DFT results

SevenNet-0 (machine-learned potential) gives Sr$_2$HfPbO$_6$ [No. 123] (remark: without LO-TO splitting) a highest optical phonon frequency at Γ of 740 1/cm.
PBE+U gives Rb4Cr2O5 [Cm] a heat of formation of -1.75 eV per atom.
rev-vdW-DF2 predicts that Ge4SSe3 [Pm] has a d$_{min}$(Ge–first shell) of 2.433 Å and a longest Ge–neighbour distance in the first coordination sphere of 2.601 Å.
PET-OMAD-S (machine-learned potential) predicts that Al3P2As [P-3m1] has an incompressibility of 95 GPa.
r²SCAN predicts that Co2Ni2BiAs3 [Pmm2] (at 20 GPa) has a N(E) within ~0.2 eV of E$_F$ of 0.522 states/eV per atom.
SCAN gives ScInAl$_2$N$_4$ [No. 123] (remark: doubtful) a hole eff. mass (directional harmonic avg.) of 0.482 m₀.
optB88-vdW predicts that SrGa$_2$ [No. 191] ([1$\bar{1}$00] axis strained uniaxially by -4.5%) (remark: without LO-TO splitting) has a highest optical phonon frequency at Γ of 243 1/cm.
LDA predicts that CuSb$_2$GaSe$_5$ [No. 156] has a N(E) within ~0.2 eV of E$_F$ of 0.207 states/eV per atom.
PET-OMAD-S (machine-learned potential) predicts that MgAgCu [No. 74] has a heat of formation of -0.09 eV per atom.
MACE-MPA-0 (machine-learned potential) predicts that RuIr [No. 166] has a mean atomic volume of 14.2 Å3/atom.
PBE gives quartz-type GaPO$_4$ ([11$\bar{2}$0] axis strained uniaxially by -1%) an E$_{strained}$ − E$_{unstrained}$ of 0.342 meV atom⁻¹ and a uniaxial stress (tension positive) of -0.546 GPa.
SCAN predicts that SnSi$_2$O$_6$ [No. 5] has a m$_e$* of 0.57 m₀.
PBE predicts that GaAlAsSb [No. 160] (+2.25% shear deformation between [0001] and [1$\bar{1}$00]) has an E$_{strained}$ − E$_{unstrained}$ of 1.208 meV atom⁻¹ and a shear stress component of 0.634 GPa.
Tersoff (force field) predicts that ordered Ge$_{0.75}$Si$_{0.25}$ [No. 115] ([100] axis strained uniaxially by +1.5%) has a mean atomic volume of 22.1 Å3/atom.
HSE03 gives a 2D sheet of GaBCO a calculated band gap of 2.51 eV.
rVV10 predicts that WSe2 [R3m] (on the lattice of WS2) has an incompressibility of 116 GPa. Experimentally, unstrained WSe2 (P63/mmc) has a bulk modulus of 72 GPa.
r2SCAN+D3(BJ)+SOC predicts that W$_2$MoN$_3$ [No. 156] (remark: doubtful: it includes the strain energy of another functional's geometry) has a heat of formation of -0.16 eV per atom.
PBEsol gives SrBaRhO$_4$ [No. 107] (biaxial ε$_∥$ = -1.2%, (001) plane) a mean atomic volume of 14.0 Å3/atom.
WC gives HfZrGe$_2$O$_8$ [No. 82] (10 GPa) a calculated smallest direct gap of 4.109 eV.
SevenNet-l3i5 (machine-learned potential) gives HfZr$_2$SiO$_8$ [No. 47] a mean atomic volume of 11.9 Å3/atom.
PBE gives BaSrRu$_2$O$_6$ [No. 38] a mean atomic volume of 12.9 Å3/atom.
PBE+U predicts that SrMn3O6 [C2/m] has a largest local magnetic moment (spin contribution) of 3.810 Bohr magnetons.
LDA gives Heusler MnCo$_2$Si an elastic stiffness coefficient c$_{12}$ of 211.5 GPa, an elastic stiffness coefficient c$_{44}$ of 162.7 GPa, a largest local magnetic moment (spin contribution) of 2.822 Bohr magnetons, a VRH Poisson's ratio of 0.302, a longitudinal sound velocity v$_l$ (polycrystalline) of 7.271 km s⁻¹ and a transverse acoustic velocity v$_T$ in polycrystalline form of 3.873 km s⁻¹. When MnCo2Si (Fm-3m) is measured, the ordered moment is 3.6 μB (L21, for Mn).
PBE predicts that La3TaO7 [Cmmm] has an a-axis lattice constant of 7.737 Å, a cell length b of 11.16 Å, a unit cell dimension c of 3.967 Å, a calculated density of 6.876 g/cc and a mean distance to the closest neighbouring atom of 2.174 Å.
PBE+D3(BJ) predicts that Au$_3$In$_3$N$_2$Sb$_2$ [No. 99] has a N(E) within ~0.2 eV of E$_F$ of 0.411 states/eV per atom.
HSE06@PBE gives Ba2BiSbO6 [R-3] (+1.6% biaxial strain in the (10-10) plane) a calculated smallest direct gap of 4.016 eV.
r²SCAN predicts that CsKGe$_2$Br$_6$ [No. 6] has a d$_{min}$(Ge–first shell) of 2.481 Å and a longest Ge–neighbour distance in the first coordination sphere of 2.504 Å.
GFN1-xTB (tight binding) gives ordered GaP$_{0.5}$As$_{0.5}$ [No. 156] (biaxial ε$_∥$ = +1.5%, (0001) plane) a mean atomic volume of 23.7 Å3/atom.
PBEsol predicts that BaSrTi2O6 [Pm] (+0.8% biaxial strain in the (100) plane) has a mean atomic volume of 12.4 Å3/atom.
PBE gives SnGeSSe [No. 160] a heat of formation of -0.32 eV per atom.
LAK predicts that YNbO$_4$ [No. 65] (6 GPa) has a hole eff. mass (directional harmonic avg.) of 2.197 m₀.
PET-OMat-S (machine-learned potential) predicts that In$_3$Al$_2$As$_2$Sb$_3$ [No. 160] (biaxial ε$_∥$ = +1%, (0001) plane) has an E$_{strained}$ − E$_{unstrained}$ of 1.757 meV atom⁻¹ and an average in-plane stress (σ$_{xx}$ + σ$_{yy}$)/2 (tensile > 0) of 0.895 GPa.